| Crystal | Symmetry | Functional | High-frequency dielectric constant | n | Double refraction | R (below Eg) | High-frequency polarizability α∞ [Å³ per formula unit] |
|---|---|---|---|---|---|---|---|
| MgCo2S4 | Fd-3m | HSE06 | 8.40 | 2.90 | 0.000 | 0.237 | 19.7 |